Q: What does r²SCAN give for YWC2 [Pnma]?
A: The bulk modulus is 215 GPa.

Q: What does r²SCAN give for rhombohedral YScN2 [R-3m]?
A: The shear modulus is 140 GPa and the Young's modulus is 336 GPa.